Simulation summary

At the PBEsol + Landauer transport level, a symmetric Σ5 [001] tilt grain boundary on the (210) plane of CsCl-type RuAl containing Ni in place of Ru (GB solute coverage = 0.84 atoms nm⁻²) (remark: the same calculation in r2SCAN missed its lab check on pure metals' clean boundaries; the solute hardly binds there; the solute's site lies off the boundary plane; may not be converged) shows a specific resistance added to the clean boundary's of 0.12 fΩ m², a specific resistance of 1.82 fΩ m², a mean electron reflection probability of 70.9 % and a Landauer conductance per area of 0.3895 ×10¹⁵ S/m². At the PBEsol level, the band of the Mo-Cl stretch of Cl bonded to Mo (one mode per cell) at the reacting site before the step MoO2Cl* → MoO2* + Cl* (earlier: MoO2Cl2 dissociates at its bond to Cl) on bare Ge(100), with buckled dimers (p(2×2)) (1.3 nm² cell) (remark: not checked against measurements) shows an infrared intensity (per cell, field normal to the surface) of 39 km/mol. According to ωB97X-D3(BJ), the reactant complex of the gas-phase protolysis Mo((CH3)3CN)2(N(CH3)2)2 + CH3CH(CH3)OH → Mo(CH3CH(CH3)O)((CH3)3CN)2(N(CH3)2) + HN(CH3)2 (singlet) has a Mo-N distance (bond that the reaction breaks) of 1.98 Å, a Mo-N Mayer bond order (bond that the reaction breaks) of 0.71, a H-O distance (bond that the reaction breaks) of 0.98 Å, a H-O Mayer bond order (bond that the reaction breaks) of 0.92, a Mo-O distance (bond that the reaction forms) of 3.77 Å and a Mo-O Mayer bond order (bond that the reaction forms) of 0.05. At the HSE06-D3(BJ)//r2SCAN+rVV10 level, the reaction O-H* + PCl3 → O-PCl2* + HCl (first ligand exchange) on hydroxylated α-Al2O3 (0001) with a bridging OH density of 15.3 nm⁻² (computational cell spanning 1.37 nm^2) (remark: r2SCAN+rVV10 missed its lab check on barriers) shows an activation barrier (from the adsorbed state) of 0.80 eV, a transition-state energy (relative to the separated reactants) of 0.11 eV, a reverse barrier (from the adsorbed products) of 1.35 eV and an overall barrier (largest rise from any state to a later one, desorption included) of 0.80 eV. At the RPBE level, Th grain boundary diffusion along the Σ9 (114)[1-10] symmetric tilt boundary in fcc Ir (remark: the same calculation in r2SCAN missed its lab check) shows an energy of the substitutional Th above the most stable state of Th there of 0.00 eV and an energy of the pair of substitutional Th and a vacancy on Ir sites above the most stable state of Th there of 0.09 eV. According to r2SCAN-D4/SMD//B3LYP-D4, the aqueous reaction SiHF3 + HOCl → HCl + SiF3(OH) (undissociated molecules at 1 mol/L in pure water, no explicit solvent) (remark: checked against only a few measurements) has a Gibbs energy of reaction at 25 °C of -360.6 kJ/mol. According to harmonic transition-state theory on optB88-vdW//rev-vdW-DF2, AlHI* → AlH* + I* on the Al-terminated D0₂₃ ZrAl3(110) surface (remark: the same calculation in rev-vdW-DF2 missed its lab check on barriers) has a log10 of the forward rate constant in s⁻¹ (200 °C) of 12.2, a log10 of the forward rate constant in s⁻¹ (300 °C) of 12.3, a log10 of the forward rate constant in s⁻¹ (400 °C) of 12.4 and a log10 of the backward rate constant in s⁻¹ (300 °C, per site at unit coverages) of 10.8. According to DD-PBE0 on HSE06 geometries, the Ni_Zr defect in monoclinic ZrO2 [P2_1/c, no. 14] (charge 0, spin 1, about C1 symmetry, nucleus: O with 3 Zr at 2.05 to 2.20 Å, 4.08 Å from the atom with the most spin) (remark: a lower, rearranged state exists; the sign means little, as η is near 1) has a quadrupole coupling eQVzz/h of ¹⁷O of 1.09 MHz. According to optB86b-vdW on r2SCAN geometries, the Be_Si defect in NiSi [Pnma, no. 62] (remark: not checked against measurements) has a solution energy (against bulk Be and bulk Si) of 0.40 eV. At the LC-ωPBE-D3(BJ)/SMD//B3LYP-D4 level, the Mo–O bond-breaking reaction of the MoO3 model cluster MoO2(OH)-OMoO2OH with HO2⁻ (O–O bond retained) in water (3 added explicit waters, c(etchant) = 1 mol/L, via initial addition of the new group to the metal) (remark: this method missed its lab check; includes the metal's uptake of water; the metal may hold too few waters; forms with a further bridge, which can be much lower, were left out) shows a Gibbs energy of the reactant complex relative to the separated reactants (25 °C) of -82.6 kJ/mol, a Gibbs energy of the first intermediate relative to the separated reactants (with the bond whole and a new group other than water on the metal, 25 °C) of -75.9 kJ/mol, a Gibbs energy of the second transition state relative to the separated reactants (H transfer, 25 °C) of -65.3 kJ/mol, a Gibbs energy of the second intermediate relative to the separated reactants (with the bond whole and a new group other than water on the metal, 25 °C) of -98.5 kJ/mol and a Gibbs energy of the third transition state relative to the separated reactants (Mo-O breaks, 25 °C) of -43.0 kJ/mol. At the PBEsol on r2SCAN geometries level, silver interstitial in amorphous La2Si2O7 (charge state -1, E_F at midgap, averaged over the lowest-energy site of each cell) (remark: not checked against measurements; a learned potential made the glass) shows a solution energy (against bulk Ag) of 2.85 eV and a solution energy (against a free Ag atom) of -0.24 eV. According to one-shot HSE06 on r2SCAN+rVV10 orbitals and geometries, an isolated slab with 7 metal-atom layers built from bulk P42/nmc Hf0.5Zr0.5O2 in the (100) orientation (indexed with a = 3.6 Å, b = 3.6 Å, c = 5.2 Å, alternating Hf/Zr layers, no adsorbates) (remark: this method missed its lab check; it may have no barrier to the lower form; only metastable; the k-mesh can miss a band edge) has an ionisation energy (from the bulk band edge, mean of both faces) of 7.83 eV. According to ωB97M-V//r2SCAN+rVV10, the reaction O-Fe(iPr-amd)* + H2S → O-Fe(SH)* + HiPr-amd (co-reactant's ligand exchange; following O-H* + Fe(iPr-amd)2 → O-Fe(iPr-amd)* + HiPr-amd; the grafted Fe is bonded to one O and one OH of the surface; iPr-amd = N,N'-diisopropylacetamidinato) on SiO2(101) surface (α-cristobalite) bearing 4.9 OH/nm² as single silanols (1.63 nm² simulation cell) (remark: r2SCAN+rVV10 missed its lab check on barriers) has an activation barrier (from the adsorbed state) of 0.27 eV, a transition-state energy (relative to the separated reactants) of -0.28 eV, a reverse barrier (from the adsorbed products) of 1.25 eV and an overall barrier (largest rise from any state to a later one, desorption included) of 1.91 eV. At the HSE06 level, the Ru_Al defect in 2H-AlN (charge +2, spin 1/2, about Cs symmetry, nucleus: Al with 4 N at 1.85 to 2.01 Å, 3.03 Å from the atom with the most spin) shows a quadrupole coupling eQVzz/h of ²⁷Al of 13.0 MHz, a field-gradient asymmetry η of 0.28, a net spin on the atom (in its Voronoi cell) of 0.012 electrons, a net s spin on the atom (in its PAW sphere) of 0.002 electrons, a net p spin on the atom (in its PAW sphere) of 0.006 electrons and a net d spin on the atom (in its PAW sphere) of 0.003 electrons. At the RPBE//r2SCAN+rVV10 level, the removal of one surface atom as TiF4(g) on fluorinated anatase TiO2(101), with 5.2 terminal F and 5.2 bridging F per nm², after adsorbing 1.7 HF per nm² (1.16 nm² cell) (remark: not checked against measurements; a rebuilt layer, which a real surface needn't reach; an upper bound) shows a removal energy (at the easiest site found, with any ligands taken from the surface) of 0.18 eV. According to r2SCAN+rVV10, polar Pca2₁ HfO2 with cation-site fractions of 6.25% Ca and 6.25% W (zero stress, one Hf28Ca2W2O64 special quasirandom structure (SQS)) has a density of 10.093 g/cm³ and an effective polar phonon frequency of 301 cm-1.